Computed values

According to DFT-PBEsol, a (100) slab of tetragonal Cs1 Na1 Te1 (P4/nmm) (t_film = 7.9 Å) has an ionization energy of 3.8 eV.
At the PBEsol+D3(BJ) level, a (110) slab of orthorhombic ordered Cd0.5Zn0.5Te (Pmc2_1) (t_film = 11.5 Å) shows an ionization energy of 5.3 eV.